Simulation summary

Formula & Symmetry & Theory & Result \\
\hline
Cs2TlCrBr6 & Fm-3m & r²SCAN+U+rVV10 & 5p-projected electron count per Cs site in the occupied bands 6.0; occupied Cs 5p band center relative to the valence band maximum -7.11 eV; 6s-projected electron count per Tl site in the occupied bands 1.9; occupied Tl 6s band center relative to the valence band maximum -3.43 eV; 6p-projected electron count per Tl site in the occupied bands 1.0; 3d-projected electron count per Cr site in the occupied bands 4.6 \\
Pb3Se2S & Immm & r²SCAN+rVV10 & 6s-projected electron count per Pb site in the occupied bands 1.9; occupied Pb 6s band center relative to the valence band maximum -7.56 eV; 6p-projected electron count per Pb site in the occupied bands 1.6; 4p-projected electron count per Se site in the occupied bands 4.6; occupied Se 4p band center relative to the valence band maximum -2.53 eV; 3p-projected electron count per S site in the occupied bands 4.7 \\
Y$_{2}$Pt$_{3}$AgGa$_{4}$ & P$\bar{4}$m2 & r2SCAN & 4s-projected electron count per Ga site in the occupied bands 1.2; occupied Ga 4s band centre relative to E$_{F}$ -7.02 eV; 4p-projected electron count per Ga site in the occupied bands 2.3; occupied Ga 4p band centre relative to E$_{F}$ -3.35 eV \\
SrMn4F12 & Im-3m & r²SCAN+U & 3d-projected electron count per Mn site in the occupied bands 4.9; occupied Mn 3d band centre relative to E$_{F}$ -3.42 eV; 2p-projected electron count per F site in the occupied bands 5.7; occupied F 2p band centre relative to E$_{F}$ -4.87 eV \\
W2Rh9Ga & P4/mmm & r2SCAN & 5d-projected electron count per W site in the occupied bands 4.7; occupied W 5d band centre relative to E$_{F}$ -3.63 eV; 4d-projected electron count per Rh site in the occupied bands 8.2; occupied Rh 4d band centre relative to E$_{F}$ -3.10 eV; 4s-projected electron count per Ga site in the occupied bands 1.2; occupied Ga 4s band centre relative to E$_{F}$ -6.84 eV \\
RbHoP$_{4}$O$_{12}$ & P2$_{1}$/c & r2SCAN & 2p-projected electron count per O site in the occupied bands 5.0; occupied O 2p band center relative to the valence band maximum -2.65 eV \\
NbRhIn & P6$_{3}$/mmc & r2SCAN & 4d-projected electron count per Nb site in the occupied bands 4.2; occupied Nb 4d band centre relative to E$_{F}$ -2.45 eV; 4d-projected electron count per Rh site in the occupied bands 8.4; occupied Rh 4d band centre relative to E$_{F}$ -2.77 eV; 5s-projected electron count per In site in the occupied bands 1.0; occupied In 5s band centre relative to E$_{F}$ -6.97 eV \\
Ca$_{3}$YSn$_{12}$ & P4/mmm & r2SCAN & 4d-projected electron count per Y site in the occupied bands 2.2; occupied Y 4d band centre relative to E$_{F}$ -2.88 eV; 5s-projected electron count per Sn site in the occupied bands 1.6; occupied Sn 5s band centre relative to E$_{F}$ -7.00 eV; 5p-projected electron count per Sn site in the occupied bands 2.7; occupied Sn 5p band centre relative to E$_{F}$ -3.03 eV \\
NiAlTeO$_{6}$ & P4$_{2}$nm & r²SCAN+U & 3d-projected electron count per Ni site in the occupied bands 8.0; occupied Ni 3d band center relative to the valence band maximum -3.35 eV; 3p-projected electron count per Al site in the occupied bands 0.6; occupied Al 3p band center relative to the valence band maximum -4.69 eV; 5s-projected electron count per Te site in the occupied bands 0.7; occupied Te 5s band center relative to the valence band maximum -10.23 eV \\
ZrVS$_{4}$ & C2/m & r²SCAN+rVV10 & 4d-projected electron count per Zr site in the occupied bands 2.7; 3d-projected electron count per V site in the occupied bands 3.6; occupied V 3d band centre relative to E$_{F}$ -2.52 eV; 3p-projected electron count per S site in the occupied bands 4.5; occupied S 3p band centre relative to E$_{F}$ -2.81 eV \\
Y2Au6In & P-3m1 & r2SCAN & 4d-projected electron count per Y site in the occupied bands 2.0; occupied Y 4d band centre relative to E$_{F}$ -2.99 eV; 5d-projected electron count per Au site in the occupied bands 9.7; occupied Au 5d band centre relative to E$_{F}$ -4.80 eV; 5s-projected electron count per In site in the occupied bands 1.3; occupied In 5s band centre relative to E$_{F}$ -6.31 eV \\
Ca$_{3}$Ir$_{2}$Al$_{2}$ & Pbcm & r2SCAN & 5d-projected electron count per Ir site in the occupied bands 8.5; occupied Ir 5d band centre relative to E$_{F}$ -2.27 eV; 3p-projected electron count per Al site in the occupied bands 2.5; occupied Al 3p band centre relative to E$_{F}$ -2.37 eV \\
Ba$_{3}$Pb$_{2}$SbO$_{9}$ & P$\bar{1}$ & r2SCAN & 5p-projected electron count per Ba site in the occupied bands 5.9; occupied Ba 5p band centre relative to E$_{F}$ -12.28 eV; 6s-projected electron count per Pb site in the occupied bands 1.1; occupied Pb 6s band centre relative to E$_{F}$ -7.66 eV; 6p-projected electron count per Pb site in the occupied bands 0.9; occupied Pb 6p band centre relative to E$_{F}$ -4.88 eV \\
Sr$_{6}$Pd$_{3}$Ag & P2$_{1}$/m & r2SCAN & 4d-projected electron count per Pd site in the occupied bands 9.7; occupied Pd 4d band centre relative to E$_{F}$ -2.73 eV; 4d-projected electron count per Ag site in the occupied bands 9.9; occupied Ag 4d band centre relative to E$_{F}$ -5.00 eV \\
Ca2ScTcO6 & P21/c & r2SCAN & 3d-projected electron count per Sc site in the occupied bands 1.3; occupied Sc 3d band centre relative to E$_{F}$ -4.15 eV; 4d-projected electron count per Tc site in the occupied bands 4.5; occupied Tc 4d band centre relative to E$_{F}$ -4.60 eV; 2p-projected electron count per O site in the occupied bands 5.1; occupied O 2p band centre relative to E$_{F}$ -3.67 eV \\
Ti$_{5}$Si$_{2}$P & I4/mcm & r2SCAN & 3d-projected electron count per Ti site in the occupied bands 3.0; occupied Ti 3d band centre relative to E$_{F}$ -1.45 eV; 3p-projected electron count per Si site in the occupied bands 3.1; occupied Si 3p band centre relative to E$_{F}$ -3.21 eV; 3p-projected electron count per P site in the occupied bands 3.9; occupied P 3p band centre relative to E$_{F}$ -3.95 eV \\
Sc$_{5}$NCl$_{8}$ & C2/m & r2SCAN & 3d-projected electron count per Sc site in the occupied bands 1.6; occupied Sc 3d band centre relative to E$_{F}$ -3.41 eV; 2p-projected electron count per N site in the occupied bands 4.2; occupied N 2p band centre relative to E$_{F}$ -4.66 eV; 3p-projected electron count per Cl site in the occupied bands 5.4; occupied Cl 3p band centre relative to E$_{F}$ -5.95 eV \\
Ni$_{21}$Sn$_{2}$B$_{6}$ & Fm$\bar{3}$m & r2SCAN & 2p-projected electron count per B site in the occupied bands 2.8; occupied B 2p band centre relative to E$_{F}$ -4.80 eV \\
Rb2NpSi3O9 & P63/m & r²SCAN+U & 4p-projected electron count per Rb site in the occupied bands 6.0; occupied Rb 4p band center relative to the valence band maximum -10.06 eV; 6d-projected electron count per Np site in the occupied bands 1.4; occupied Np 6d band center relative to the valence band maximum -4.09 eV; 5f-projected electron count per Np site in the occupied bands 3.7; occupied Np 5f band center relative to the valence band maximum -0.67 eV \\
Ca$_{3}$Ir$_{2}$Zn & R$\bar{3}$c & r2SCAN & 5d-projected electron count per Ir site in the occupied bands 8.7; occupied Ir 5d band centre relative to E$_{F}$ -2.01 eV; 3d-projected electron count per Zn site in the occupied bands 10; occupied Zn 3d band centre relative to E$_{F}$ -7.25 eV \\
VMoRuPt & Pmmm & r2SCAN & 5d-projected electron count per Pt site in the occupied bands 8.8; occupied Pt 5d band centre relative to E$_{F}$ -4.35 eV \\
Ti$_{2}$PdCu$_{3}$Al$_{2}$ & P$\bar{4}$m2 & r2SCAN & 3d-projected electron count per Ti site in the occupied bands 3.0; occupied Ti 3d band centre relative to E$_{F}$ -2.25 eV; 4d-projected electron count per Pd site in the occupied bands 9.3; occupied Pd 4d band centre relative to E$_{F}$ -4.25 eV; 3d-projected electron count per Cu site in the occupied bands 9.7; occupied Cu 3d band centre relative to E$_{F}$ -3.79 eV \\
Ba$_{3}$Ag$_{11}$ & Immm & r2SCAN & 5p-projected electron count per Ba site in the occupied bands 6.0; occupied Ba 5p band centre relative to E$_{F}$ -13.89 eV; 4d-projected electron count per Ag site in the occupied bands 9.9; occupied Ag 4d band centre relative to E$_{F}$ -4.74 eV \\
Ba3MnSb2O9 & P-3m1 & r²SCAN+U & 5p-projected electron count per Ba site in the occupied bands 5.9; occupied Ba 5p band center relative to the valence band maximum -11.67 eV; 3d-projected electron count per Mn site in the occupied bands 5.2; occupied Mn 3d band center relative to the valence band maximum -2.48 eV; 5s-projected electron count per Sb site in the occupied bands 0.7; occupied Sb 5s band center relative to the valence band maximum -9.27 eV \\
ScHfAl & P6$_{3}$/mmc & r2SCAN & 3d-projected electron count per Sc site in the occupied bands 1.9; occupied Sc 3d band centre relative to E$_{F}$ -1.45 eV; 5d-projected electron count per Hf site in the occupied bands 3.0; occupied Hf 5d band centre relative to E$_{F}$ -1.51 eV; 3p-projected electron count per Al site in the occupied bands 2.6; occupied Al 3p band centre relative to E$_{F}$ -2.06 eV \\
Pa$_{2}$SnS$_{6}$ & C2/c & r²SCAN+rVV10 & 3p-projected electron count per S site in the occupied bands 4.4; occupied S 3p band center relative to the valence band maximum -2.04 eV \\
Cs3GaSe3 & P21/c & r²SCAN+rVV10 & 5p-projected electron count per Cs site in the occupied bands 6.0; occupied Cs 5p band center relative to the valence band maximum -8.13 eV; 4s-projected electron count per Ga site in the occupied bands 1.0; occupied Ga 4s band center relative to the valence band maximum -6.37 eV; 4p-projected electron count per Ga site in the occupied bands 1.8; 4p-projected electron count per Se site in the occupied bands 5.0 \\
FePd2Pt3 & Cmmm & r2SCAN & 3d-projected electron count per Fe site in the occupied bands 6.4; occupied Fe 3d band centre relative to E$_{F}$ -4.05 eV; 4d-projected electron count per Pd site in the occupied bands 9.3; occupied Pd 4d band centre relative to E$_{F}$ -2.83 eV; 5d-projected electron count per Pt site in the occupied bands 9.0; occupied Pt 5d band centre relative to E$_{F}$ -3.33 eV \\
CsK2PdO2 & Pnnm & r²SCAN+rVV10 & 5p-projected electron count per Cs site in the occupied bands 5.9; occupied Cs 5p band center relative to the valence band maximum -9.42 eV; 3p-projected electron count per K site in the occupied bands 5.9; occupied K 3p band center relative to the valence band maximum -14.06 eV; 4d-projected electron count per Pd site in the occupied bands 8.8; occupied Pd 4d band center relative to the valence band maximum -2.43 eV \\
C$_{7}$H$_{6}$N$_{2}$O$_{5}$ & Cc & r²SCAN+rVV10 & 2p-projected electron count per N site in the occupied bands 1.9; occupied N 2p band center relative to the valence band maximum -7.56 eV \\
Bi5Nb3O15 & Pnc2 & r²SCAN+rVV10 & 6s-projected electron count per Bi site in the occupied bands 1.7; occupied Bi 6s band center relative to the valence band maximum -8.30 eV; 6p-projected electron count per Bi site in the occupied bands 1.3; occupied Bi 6p band center relative to the valence band maximum -3.56 eV; 4d-projected electron count per Nb site in the occupied bands 2.5; occupied Nb 4d band center relative to the valence band maximum -4.41 eV \\
BaIrGa4 & Pmma & r2SCAN & 5p-projected electron count per Ba site in the occupied bands 5.9; occupied Ba 5p band centre relative to E$_{F}$ -13.56 eV; 5d-projected electron count per Ir site in the occupied bands 8.1; occupied Ir 5d band centre relative to E$_{F}$ -3.17 eV; 4s-projected electron count per Ga site in the occupied bands 1.2; occupied Ga 4s band centre relative to E$_{F}$ -6.14 eV \\